DFT results

CaAu₂Si₂ [I4/mmm]
functional: PBEsol+SOC
density of states within about 0.2 eV of the Fermi energy: 0.280 states/eV per atom

L12 Pt₃Ag, +1.6% biaxial strain parallel to (001)
functional: WC
density of states within about 0.2 eV of the Fermi energy: 0.944 states/eV per atom
average electron speed at the Fermi level: 4.133 10⁵ m/s

Ca2Cu2NAs [P-6m2]
functional: HISS
density of states within about 0.2 eV of the Fermi energy: 0.019 states/eV per atom

ordered Zr₀.₂₅Ti₀.₇₅Cu [P4mm]
functional: r²SCAN
density of states within about 0.2 eV of the Fermi energy: 0.593 states/eV per atom

Mg₅Si [P6̄2m]
functional: AM05
remark: doubtful
density of states within about 0.2 eV of the Fermi energy: 0.400 states/eV per atom

RuIrNiAl3 [P4mm]
functional: GGA-PBEsol
density of states within about 0.2 eV of the Fermi energy: 0.271 states/eV per atom
G_VRH: 118.8 GPa
modulus of elasticity (Hill average): 300.1 GPa
c11: 344.0 GPa
c12: 144.0 GPa
c13: 138.1 GPa

B2 RhAl [Pm-3m], -3% biaxial strain in the (110) plane, other dimensions held
functional: r2SCAN+rVV10
density of states within about 0.2 eV of the Fermi energy: 0.230 states/eV per atom
average electron speed at the Fermi level: 6.245 10⁵ m/s
strain energy: 43.07 meV per atom
⟨σ∥⟩ (tension positive): -18.71 GPa

ordered Hf₀.₅Ti₀.₅NbGe [I4mm]
functional: OFR2
density of states within about 0.2 eV of the Fermi energy: 0.517 states/eV per atom

TiNiSi₄ [P4/mmm], -0.8% biaxial strain parallel to (100)
functional: WC
density of states within about 0.2 eV of the Fermi energy: 0.365 states/eV per atom

Zr₄AgGa [I422]
functional: r²SCAN
density of states within about 0.2 eV of the Fermi energy: 1.039 states/eV per atom
orientationally averaged unscreened plasma frequency: 2.497 eV
free-carrier plasma energy in the ab plane: 2.029 eV
Drude plasma energy ħω_p along the c axis: 3.237 eV
ρ0λ averaged over transport directions: 21.15 10⁻¹⁶ Ω m²
ρλ figure of merit for basal-plane transport: 26.24 10⁻¹⁶ Ω m²

SrNbO₃ [P4/mbm]
functional: mBEEF
density of states within about 0.2 eV of the Fermi energy: 0.249 states/eV per atom

YPdIn [P6̄2m]
functional: HSE
density of states within about 0.2 eV of the Fermi energy: 0.526 states/eV per atom

Ti4AuC2S [P-6m2], on the lattice of V4AuC2S
functional: HSE
density of states within about 0.2 eV of the Fermi energy: 0.485 states/eV per atom

Nb₅In [P6̄2m], using the Zr₅In cell parameters
functional: r²SCAN
density of states within about 0.2 eV of the Fermi energy: 1.318 states/eV per atom
orientationally averaged unscreened plasma frequency: 3.042 eV
free-carrier plasma energy in the ab plane: 2.734 eV
Drude plasma energy ħω_p along the c axis: 3.581 eV
ρ0λ averaged over transport directions: 13.91 10⁻¹⁶ Ω m²
ρλ figure of merit for basal-plane transport: 17.43 10⁻¹⁶ Ω m²

Ba2IrCu [R3m], at 0.5 GPa
functional: r2SCAN+D3(BJ)
density of states within about 0.2 eV of the Fermi energy: 0.442 states/eV per atom

LiAl2 [Fm-3m]
functional: vdW-DF
density of states within about 0.2 eV of the Fermi energy: 0.418 states/eV per atom
average electron speed at the Fermi level: 10.59 10⁵ m/s

Sr₂GaO₄ [I4/mmm]
functional: HSE
remark: doubtful: the average over energy may be far from the value at the Fermi level itself, and can even change the other way
density of states within about 0.2 eV of the Fermi energy: 0.704 states/eV per atom

D019 Ni₃In, +3% biaxial strain parallel to (112̄0)
functional: AM05
density of states within about 0.2 eV of the Fermi energy: 1.246 states/eV per atom
near-EF spin polarization: -35.35 %
largest on-site spin moment: 0.179 Bohr magnetons

Mo2IrSi3 [P4/mmm]
functional: HSE
density of states within about 0.2 eV of the Fermi energy: 0.497 states/eV per atom

W3Nb [Ama2]
functional: optB88-vdW
remark: doubtful
density of states within about 0.2 eV of the Fermi energy: 0.701 states/eV per atom

ZnLa₂ [C2/c], using the MgLa₂ cell parameters
functional: HISS+SOC
density of states within about 0.2 eV of the Fermi energy: 0.902 states/eV per atom

MgZr₂Au₃ [P4/mmm]
functional: HSE
density of states within about 0.2 eV of the Fermi energy: 0.580 states/eV per atom

Sn₃Si₂C₃ [Fmm2]
functional: r2SCAN+SOC
density of states within about 0.2 eV of the Fermi energy: 0.509 states/eV per atom

WHfNbO₆ [P312], using the WHfTiO₆ cell parameters
functional: GGA-PBEsol
density of states within about 0.2 eV of the Fermi energy: 0.765 states/eV per atom

Ce₃YO [Pm3̄m], at 0.5 GPa
functional: AM05
density of states within about 0.2 eV of the Fermi energy: 2.406 states/eV per atom

PbSTe [P6₃mc]
functional: HSE
remark: doubtful
density of states within about 0.2 eV of the Fermi energy: 0.798 states/eV per atom

B₂Al₂N₃As [Cmm2]
functional: MS1
density of states within about 0.2 eV of the Fermi energy: 0.085 states/eV per atom

CuAl₅ [P3̄m1]
functional: r2SCAN+SOC
density of states within about 0.2 eV of the Fermi energy: 0.389 states/eV per atom

HfSnSe₂Te₂ [P3̄m1]
functional: OFR2
density of states within about 0.2 eV of the Fermi energy: 0.148 states/eV per atom

PtPdTe3S [P3m1]
functional: v2-sregTM
density of states within about 0.2 eV of the Fermi energy: 0.496 states/eV per atom

Zr₄CN₃ [I4/mmm]
functional: OFR2
density of states within about 0.2 eV of the Fermi energy: 0.291 states/eV per atom

RePt₅ [Cmmm]
functional: vdW-DF
density of states within about 0.2 eV of the Fermi energy: 1.066 states/eV per atom